Calculated properties

| Crystal | System | Functional | Remark | Vertical level above valence band of monoclinic HfO2 (charge +2 to +1) [eV] | Relaxation energy after the vertical transition (charge +2 to +1) [eV] | Vertical level above valence band of monoclinic HfO2 (charge +1 to +2) [eV] | Relaxation energy after the vertical transition (charge +1 to +2) [eV] | Mass-weighted displacement ΔQ between the charge states (+2/+1) [amu^½ Å] |
|---|---|---|---|---|---|---|---|---|
| O vacancy near the interface between monoclinic HfO$_{2}$(001) and amorphous SiO$_{2}$, HfO$_{2}$ on top | 1.7 Å into the monoclinic HfO2 from interface 2, at a site bonded to 3 Hf | HSE06 | one site in one model; not converged with the cell's size; this method missed its lab check; includes rebonding | 5.62 | 1.50 | 2.24 | 1.88 | 15.7 |